a single Cu adatom at a B step (with a triangular microfacet), with Mg in every second site of its edge, of Cu(111) / r2SCAN+rVV10 (remark: the adatom is metastable, as it's lower once it enters or rearranges the surface; the added element's arrangement is assumed) / distance to the closest Cu atom at the foot of the step 2.33 Å / q_Bader at the step foot -0.24 e / Hirshfeld local magnetic moment magnitude at the bottom of the step 0.00 μB